Simulation summary

r²SCAN gives cubic Ni3CoSi8 [#221] (remark: doubtful) a mean density of states in a window of roughly ±0.4 eV centred on EF of 0.138 states/eV per atom.